[r²SCAN] ordered CsMg0.5Cd0.5Sb0.5As0.5 (I2_12_12_1, orthorhombic): formation energy per atom = -0.7 eV per atom
[GGA-PBEsol] Ba5Cr5O14 (P-3m1, trigonal) (remark: not the ground state): computed widest gap in the density of states around EF = 0.525 eV, computed ε(lowest unoccupied) − ε(highest occupied) = 0.000 eV
[GGA-PBEsol] Y5CS5 (P-1, triclinic), neutral V_Y (site 3 of 3), pure-element reservoirs, 33-atom supercell: defect formation enthalpy ΔHf = 4.7 eV
[GGA-PBEsol] MoNiAl10 (R-3, rhombohedral), Rh_Ni, substituted fraction x = 1/4: substitution energy = -1.4 eV
[r2SCAN+SOC] HfNbNiGe2 (C2/m, monoclinic): density of electronic states g(E) within roughly 0.4 eV on either side of the Fermi level = 0.478 states/eV per atom
[r2SCAN+D3(BJ)-ATM] Ca2AlBiO6 (P21/c), (010) surface, 5.6 Å film: specific surface energy = 1.4 J m-2
[r²SCAN] In2Al2N3P (Pm, monoclinic), neutral V_P, 32-atom supercell: mean outward displacement of first-shell atoms from the defect site = -0.229 angstrom, largest host-atom relaxation distance = 0.402 angstrom
[r²SCAN] Ti5In2Sb (I4/mmm, tetragonal), (100)-oriented surface, 8.3 Å thick film: mean distance to the closest neighbouring atom = 2.844 angstrom, vertical distance between the film's topmost and bottommost nuclei = 6.676 angstrom, minimum interatomic distance = 2.766 angstrom
[HSE] Ba2AgSi (R3m, rhombohedral), (11-20)-oriented surface, 4.6 Å thick film: computed energy gap = 0.0 eV
[vdW-DF-C09] BaMgGe (P213), (110) surface, 5.1 Å film: ionization potential = 1.8 eV
[MACE-MPA-0 (machine-learned potential)] TaMnNi3Rh3 (Amm2, orthorhombic): cell volume per atom = 13 Å³/atom
[r2SCAN+D3(BJ)-ATM] BaTiO3 (C2/m): computed lowest direct band-gap energy E_dir = 4.236 eV; vs observed: BaTiO3 (tetragonal, P4mm): smallest direct gap = 3.13 eV (single crystal, 298 K, from k^2 extrapolation, optical absorption edge)
[OFR2] Ti2Co (Fd-3m, cubic), Zr_Ti (6-fold site), substituted fraction x = 1/16: density of electronic states g(E) within roughly 0.4 eV on either side of the Fermi level = 1.055 states/eV per atom
[HSE] Cd6SSe2Te3 (Pmm2, orthorhombic): unit cell dimension a = 4.470 angstrom, lattice parameter b = 13.41 angstrom, c lattice constant = 6.286 angstrom
[r2SCAN+SOC] Y3PtPd2Sn3 (P-62m, hexagonal): computed energy gap = 0.0 eV
[GGA-PBEsol] Ga4Al2P3Sb3 (P3m1, trigonal), neutral V_Ga (site 2 of 4), 36-atom supercell (remark: doubtful): total magnetization of the cell = 0.318 μB, maximum spin magnetic moment on a single atom = 0.044 μB
[GGA-PBEsol] YNi3Cu2 (P6/mmm, hexagonal), Co_Cu, substituted fraction x = 1/12: substitution energy = 0.3 eV
[MACE-MPA-0 (machine-learned potential)] TlSe-type InGaTe2 (I4/mcm), Ni substituting for In, 1 in 8 (remark: doubtful: the cell's symmetry or starting geometry may have kept it from a lower structure): substitution energy = 2.7 eV
[GGA-PBEsol] CdCN2 (I-42d, tetragonal), (110)-oriented surface, 13.8 Å thick film: specific surface energy = 0.3 J m-2
[r2SCAN+rVV10] Cd5S4Se (I-4): cell volume per atom = 26 Å³/atom
[HSE06+D3(BJ)] ordered Hf0.5Zr0.5Se1.25Te0.75 (P3m1, trigonal), neutral V_Se (site 5 of 5), 36-atom supercell: density of electronic states g(E) within roughly 0.4 eV on either side of the Fermi level = 0.249 states/eV per atom
[GGA-PBEsol] BaPd2PSb (I4/mmm, tetragonal): density of electronic states g(E) within roughly 0.4 eV on either side of the Fermi level = 0.446 states/eV per atom
[HSE] YSi2 (P6/mmm): density of electronic states g(E) within roughly 0.2 eV on either side of the Fermi level = 0.528 states/eV per atom, mean magnitude of the group velocity on the Fermi surface = 8.054 10⁵ m/s
[GGA-PBEsol] AlB2AsPSb (Cm, monoclinic): bulk elastic modulus = 101 GPa